Calculated properties

When the etch step (*O)3SiF + CH3F(g) → (*O)2SiF2 + *OCH3 (CH3F breaking the Si-O back bond) on OH-terminated SiO2(101) (α-cristobalite, single silanols, 4.9 OH nm⁻²) (1.63 nm² surface cell) is calculated with RPBE//r²SCAN+rVV10 (remark: r2SCAN+rVV10 missed its lab check on barriers), the activation barrier (from the adsorbed state) is 3.05 eV, the transition-state energy (relative to the separated reactants) is 2.99 eV and the reverse barrier is 1.95 eV.
We ran GGA-PBEsol on cleavage along a (0001) plane doped with Ru at Co sites in Co (space group P63/mmc) (ruthenium sheet concentration 4.78/nm², equivalent to 1 in every 4 primitive planar cells, neutral supercell, split at an interlayer distance of 1.98 Å) and found that its rigid separation energy (at a rigid opening of 0.25 Å) is 0.419 J/m², its rigid separation energy (at a rigid opening of 0.45 Å) is 1.071 J/m², its rigid separation energy (at a rigid opening of 0.54 Å) is 1.396 J/m², its rigid separation energy (at a rigid opening of 0.65 Å) is 1.792 J/m², its rigid separation energy (at a rigid opening of 0.9 Å) is 2.630 J/m² and its rigid separation energy (at a rigid opening of 1.4 Å) is 3.850 J/m².
We ran rev-vdW-DF2 on Hdmap adsorbed on Cu(111) (Hdmap: 1-dimethylamino-2-propanol) (remark: this method missed its lab check) and found that its adsorption energy (negative if bound) is -0.78 eV and its formation energy (against CH4(g), H2O(g), NH3(g) and H2(g)) is 3.73 eV.
We ran r²SCAN + T-matrix and Boltzmann transport on a H substitutional on As (HAs) in cubic InAs (space group F-43m) (RTA at 300 K, 1×10²⁰ cm⁻³ defects in the +2 charge state, H displaced on relaxation into an interstitial–vacancy-like pair, without phonon–carrier scattering) (remark: this method missed its lab check on dopants that give free carriers; the defect's scattering is probably a little low; the host's gap nearly or wholly closes in this functional) and found that its phonon frequency (below which 50% of the heat is carried) is 0.72 THz and its phonon mean free path (below which 50% of the heat is carried) is 280 nm.